DFT results

Q: What does DFT (r2SCAN) give for an O atom (bonded to 1 In and 2 Ga; 3.53 Å from the defect) at an O vacancy (charge 0; the missing O was bonded to 1 In, 1 Ga and 1 Zn; nearest metals Ga at 1.4 Å, Zn at 1.6 Å, In at 2.4 Å, Ga at 3.1 Å and In at 3.4 Å) in amorphous indium gallium zinc oxide with an atomic ratio of In:Ga:Zn = 1:3:2 (remark: such values missed their lab check; a learned potential made the glass)?
A: The quadrupole coupling C_Q of ¹⁷O is 4.99 MHz and the field-gradient asymmetry η is 0.32.

Task: estimate the HSE06 on r2SCAN geometries result for an O atom (bonded to 3 In; to 4 In without the defect; 3.29 Å from the defect) at an O vacancy holding two H (charge 0; as two H on metals; the missing O was bonded to 2 In and 2 Zn; nearest metals In at 2.0 Å, Zn at 2.2 Å, In at 2.3 Å, Zn at 2.5 Å and Zn at 3.5 Å) in InGaZnO$_4$ (amorphous, low density, 5.53 g/cm³) (remark: such values missed their lab check; a learned potential made the glass).
Answer: quadrupole coupling C_Q of ¹⁷O 4.54 MHz

Task: estimate the LAK on r2SCAN geometries result for an O atom (bonded to 3 In and 1 Zn; 3.23 Å from the defect) at an O vacancy (charge +2; the missing O was bonded to 1 In, 2 Ga and 1 Zn; nearest metals Ga at 2.1 Å, Ga at 2.2 Å, In at 2.7 Å, Ga at 3.0 Å and Zn at 3.1 Å) in amorphous indium gallium zinc oxide with an atomic ratio of In:Ga:Zn = 2:1:1 (remark: such values missed their lab check; a learned potential made the glass; includes a lasting rearrangement of the glass).
Answer: quadrupole coupling C_Q of ¹⁷O 4.36 MHz

Task: estimate the LAK on r2SCAN geometries result for an O atom (bonded to 2 In and 2 Zn; 3.75 Å from the defect) at an O vacancy holding one H (charge -1; as H on metal; the missing O was bonded to 3 In; nearest metals In at 1.5 Å, In at 2.2 Å, Ga at 2.5 Å, In at 2.7 Å and In at 3.5 Å) in amorphous indium gallium zinc oxide with an atomic ratio of In:Ga:Zn = 3:1:2 (remark: such values missed their lab check; a learned potential made the glass; it may ionize in a larger cell; metals trap two of the electrons, and in HSE06 such forms are almost never as stable as charge +1; includes a lasting rearrangement of the glass).
Answer: quadrupole coupling C_Q of ¹⁷O -1.08 MHz

Q: What does DFT (r2SCAN) give for an O atom (bonded to 2 Ga and 1 Zn; 2.72 Å from the defect) at an O vacancy holding two H (charge +2; as one H on metal and a hydroxyl; the missing O was bonded to 1 Ga and 3 Zn; nearest metals Ga at 1.9 Å, Zn at 1.9 Å, Zn at 2.1 Å, Zn at 2.8 Å and Zn at 3.3 Å) in amorphous Ga-Zn mixed oxide with a molar Ga-to-Zn ratio of 1:2 (remark: such values missed their lab check; a learned potential made the glass)?
A: The quadrupole coupling C_Q of ¹⁷O is 4.93 MHz and the field-gradient asymmetry η is 0.89.

Q: What does HSE06 on r2SCAN geometries give for an O atom (bonded to 2 Ga and 1 Zn; 3.61 Å from the defect) at interstitial H (charge -1; as H on metal; nearest metals Zn at 1.6 Å, In at 2.3 Å, In at 2.6 Å, Ga at 3.4 Å and In at 3.6 Å) in amorphous indium gallium zinc oxide with an atomic ratio of In:Ga:Zn = 2:2:1 (remark: such values missed their lab check; a learned potential made the glass; usually not the lowest form at this charge)?
A: The quadrupole coupling C_Q of ¹⁷O is 5.18 MHz.

Task: estimate the DFT (r2SCAN) result for an O atom (bonded to 3 Zn; 2.97 Å from the defect) at an O vacancy holding one H (charge +1; as H on metal; the missing O was bonded to 4 Zn; nearest metals Zn at 1.7 Å, Zn at 2.0 Å, Zn at 2.4 Å, Zn at 2.6 Å and Zn at 3.4 Å) in amorphous In-Zn mixed oxide with a molar In-to-Zn ratio of 1:3 (remark: such values missed their lab check; a learned potential made the glass; includes a lasting rearrangement of the glass).
Answer: quadrupole coupling C_Q of ¹⁷O -2.96 MHz and field-gradient asymmetry η 0.84

Task: estimate the HSE06 on r2SCAN geometries result for an O atom (bonded to 1 In and 3 Ga; to 1 In and 2 Ga without the defect; 3.47 Å from the defect) at an O vacancy (charge +2; the missing O was bonded to 1 In and 2 Ga; nearest metals Ga at 2.4 Å, In at 2.5 Å, Ga at 2.9 Å, Ga at 2.9 Å and Ga at 3.3 Å) in amorphous indium gallium zinc oxide with an atomic ratio of In:Ga:Zn = 1:4:1 (remark: such values missed their lab check; a learned potential made the glass).
Answer: quadrupole coupling C_Q of ¹⁷O 3.26 MHz

Task: estimate the LAK on r2SCAN geometries result for an O atom (bonded to 2 In and 2 Zn; 3.24 Å from the defect) at an O vacancy (charge +2; the missing O was bonded to 2 In and 2 Zn; nearest metals In at 2.2 Å, Zn at 2.3 Å, Zn at 2.4 Å, In at 2.5 Å and In at 3.4 Å) in amorphous indium gallium zinc oxide with an atomic ratio of In:Ga:Zn = 4:2:3 (remark: such values missed their lab check; a learned potential made the glass; the sign means little, as η is near 1).
Answer: quadrupole coupling C_Q of ¹⁷O -1.43 MHz

Task: estimate the HSE06 on r2SCAN geometries result for an O atom (bonded to 2 In and 2 Zn; 3.82 Å from the defect) at interstitial H (charge +1; as a hydroxyl; nearest metals Zn at 2.5 Å, Zn at 2.6 Å, Zn at 2.6 Å, Zn at 2.9 Å and Zn at 3.0 Å) in amorphous indium gallium zinc oxide with an atomic ratio of In:Ga:Zn = 1:1:2 (remark: such values missed their lab check; a learned potential made the glass; includes a lasting rearrangement of the glass).
Answer: quadrupole coupling C_Q of ¹⁷O 1.72 MHz

Task: estimate the r2SCAN with semicore states result for an O atom (bonded to 2 Ga and 1 Zn at 1.83 to 2.00 Å) (the higher in coupling of 2 such) in amorphous Ga-Zn mixed oxide with a molar Ga-to-Zn ratio of 1:1 (defect-free, melt-quenched sample 1) (remark: such values missed their lab check; a learned potential made the glass).
Answer: quadrupole coupling C_Q of ¹⁷O 5.87 MHz

Q: What does HSE06 on r2SCAN geometries give for an O atom (bonded to 2 In, 1 Ga and 1 Zn; 3.50 Å from the defect) at an O vacancy (charge +2; the missing O was bonded to 2 In and 2 Zn; nearest metals Zn at 2.3 Å, In at 2.4 Å, Zn at 2.5 Å, In at 2.6 Å and Zn at 3.0 Å) in amorphous indium gallium zinc oxide with an atomic ratio of In:Ga:Zn = 5:1:6 (remark: such values missed their lab check; a learned potential made the glass)?
A: The quadrupole coupling C_Q of ¹⁷O is 2.31 MHz.

Q: What does LAK on r2SCAN geometries give for an O atom (bonded to 3 In and 1 Ga; 3.37 Å from the defect) at interstitial H (charge -1; as a hydroxyl; nearest metals In at 2.4 Å, Zn at 2.6 Å, In at 2.8 Å, In at 2.8 Å and In at 3.1 Å) in amorphous In-Ga-Zn oxide (In:Ga:Zn = 4:1:1) (remark: such values missed their lab check; a learned potential made the glass; metals trap two of the electrons, and in HSE06 such forms are almost never as stable as charge +1; includes a lasting rearrangement of the glass)?
A: The quadrupole coupling C_Q of ¹⁷O is 1.77 MHz.

Q: What does DFT (r2SCAN) give for an O atom (bonded to 3 In and 1 Ga; 3.09 Å from the defect) at an O vacancy (charge 0; the missing O was bonded to 2 In and 2 Zn; nearest metals In at 1.7 Å, Zn at 2.1 Å, In at 2.2 Å, Zn at 2.6 Å and Ga at 3.2 Å) in amorphous In-Ga-Zn oxide (In:Ga:Zn = 3:1:1) (remark: such values missed their lab check; a learned potential made the glass)?
A: The quadrupole coupling C_Q of ¹⁷O is 2.09 MHz and the field-gradient asymmetry η is 0.50.